First-principles data

DFT-PBEsol gives HfWS$_{4}$(1 0 0) in No. 4 (11.3 Å thick film) an ionization potential (IP) of 4.93 eV. HSE12+SOC gives BeZn$_{2}$STe$_{2}$(10$\bar{1}$0) in No. 186 (6.9 Å thick film) a calculated direct gap E$_{g}$,dir of 2.661 eV. DFT-r2SCAN gives BaSrMg$_{2}$Bi$_{4}$(1 0 0) in No. 107 (4.6 Å thick film) a surface energy per unit area of 0.47 J m⁻². vdW-DF-C09 gives MoInO$_{4}$(0 1 0) in No. 65 (6.8 Å thick film) a net spin moment of 0.11 μB per atom. DFT-HSE06 predicts that the neutral carbon vacancy (V$_\text{C}$) (site 3 of 3) in GeSi$_{2}$C$_{3}$ in No. 8 (54 atoms/cell) has a calculated max. energy gap near E$_{F}$ of 0.504 eV and a calculated gap between the highest occupied and lowest unoccupied levels of 0.504 eV. DFT-HSE06 predicts that a neutral cadmium interstitial (Cd$_\text{i}$) in MgCd$_{2}$HgTe$_{4}$ in No. 121 (40 atoms/cell) has a maximum host-atom displacement of 0.210 Å. DFT-HSE06 gives boron on the carbon site (B$_\text{C}$) (site 4 of 4) in Ti$_{4}$Ta$_{3}$NbC$_{8}$ in No. 2 (1 out of 16) (remark: doubtful: it includes the strain energy of another functional's geometry) a substitution energy of 0.45 eV. DFT-r2SCAN predicts that the neutral phosphorus vacancy (V$_\text{P}$) (4-fold site) in AlBP$_{2}$ in No. 31 (32 atoms per supercell, pure elements as reference) has a defect formation enthalpy ΔH$_{f}$ of 2.29 eV. DFT-HSE06 predicts that the (1 0 1) facet of actinium oxybromide (AcOBr) in No. 129 (11.1 Å thick film) has an ionization potential (IP) of 4.99 eV. r2SCAN+rVV10 gives a neutral H interstitial in Ti2NiAl in P4/mmm (32-atom cell, from the pure elements) a defect formation enthalpy ΔH$_{f}$ of -0.40 eV. DFT-r2SCAN predicts that NbSn$_{2}$(1 0 1) in No. 140 (8.6 Å thick film) has an E$_{vac}$ − E$_{F}$ of 4.37 eV. DFT-PBEsol predicts that neutral germanium on the silicon site (Ge$_\text{Si}$) in MoGeSi in No. 129 (24 atoms per supercell, pure elements as reference) has a defect formation enthalpy ΔH$_{f}$ of 0.76 eV. DFT-r2SCAN predicts that Yb$_{2}$Ni$_{4}$SnPb in No. 123 (remark: doubtful) has a heat of formation of -0.10 eV atom⁻¹. DFT-HSE06 gives TaRhNiZn(1 0 0) in No. 119 (3.9 Å thick film) (remark: doubtful: it includes the strain energy of another functional's geometry) a surface energy per unit area of 2.21 J m⁻². DFT-PBEsol predicts that neutral germanium on the zinc site (Ge$_\text{Zn}$) (4-fold site) in Zn$_{4}$SnGeO$_{8}$ in No. 12 (28 atoms per supercell, pure elements as reference) has a defect formation enthalpy ΔH$_{f}$ of 2.02 eV. DFT-HSE06 gives zirconium on the calcium site (Zr$_\text{Ca}$) in Ca$_{2}$RhIn$_{3}$ in No. 166 (1 out of 8) (remark: doubtful: it includes the strain energy of another functional's geometry) a substitution energy of 0.77 eV.